compound & space group & system & method & result \\
\hline
sulvanite-type NbCu3S4 & P-43m & - & DFT-PBE & formation energy from the elements -0.63 eV atom⁻¹ \\
NbTaHfC3 & P3m1 & under uniaxial strain of -1% in the [0001] direction & rev-vdW-DF2 & mean atomic volume 11.4 Å3/atom \\